Calculations on the (001) surface of Cu2ZnSiTe4 (space group I-42m) with r2SCAN+D3 yield a semilocal ionisation energy of 4.43 eV and a semilocal electron affinity of 3.90 eV.

With r²SCAN, we obtain for Zr4VNi4P4 (space group I4/m, No. 87) a shear modulus of 101 GPa and a Young's modulus of 258 GPa.

With r²SCAN, we obtain for the (01-15) surface of CdSn2As2 (space group R-3m) a work function of 4.20 eV.

Calculations on the Zr4Rh2N (110) surface (space group Fd-3m, No. 227) with the study of adsorption in HSE06+D4 (starting from r2SCAN's structures) yield an adsorption energy of H by HSE06+D4 of -1.223 eV.

With r²SCAN, we obtain for Er2PtS (space group Cmcm) a bulk modulus of 104 GPa.

Calculations on Sc2(CN2)3 (space group R-3c) with a search for hops corrected in HSE06 (with a learned potential, which alone relaxed some or all structures) yield a migration barrier for interstitial Cu along the easiest path, by HSE06 of 1.352 eV.

Calculations on Co2AsTe2 (space group P63/mmc, No. 194) with GGA-PBEsol yield a shear modulus of 36 GPa and a Young's modulus of 94 GPa.

Calculations on PaMnSi (space group Pnma) with r²SCAN yield a largest atomic moment of 2.99 μB, a magnetisation of 0.00 T, a size of the spin polarisation at Fermi level of 0.00 % and a lead of parallel spins over the best other order of -4 meV per magnetic atom.